DFT results

[r2SCAN meta-GGA] zinc blende Ge0.5Si0.5, substitutional S on the Ge site: Q_Bader(S), q = +2 = -1.17 e, Q_Bader(S), q = +1 = -1.11 e, Q_Bader(S), q = 0 = -1.08 e
[r2SCAN meta-GGA] C [Fd-3m], S on C's site: Q_Bader(S), q = +2 = 0.53 e, Q_Bader(S), q = +1 = 0.61 e, Q_Bader(S), q = 0 = 0.69 e, Q_Bader(S), q = -1 = 0.60 e